antipolar Pbca HfO2 (010) slab in vacuum (6 cation layers), indexed with a = 10.0 Å, b = 5.2 Å, c = 5.0 Å, slab cell relaxed in plane, per-area values normalized to the as-cut area, no adsorbates
functional: one-shot HSE06 on r2SCAN+rVV10 orbitals and geometries
remark: not checked against measurements; the k-mesh can miss a band edge
mean ionization potential (IP) of the top and bottom surfaces: 9.06 eV
electron affinity averaged over both surfaces: 3.81 eV
calculated band gap (counting any surface states): 5.25 eV

antipolar Pbca ZrO2 (010) slab in vacuum (6 cation layers), top and bottom surfaces each with 2 O swapped for as many NH per 51 Å², Miller indices of the 10.1 × 5.3 × 5.1 Å cell
functional: one-shot HSE06 on r2SCAN+rVV10 orbitals and geometries
remark: this method missed its lab check; sensitive to the arrangement of H; the k-mesh can miss a band edge
IE from the bulk valence band edge (two-face mean): 8.20 eV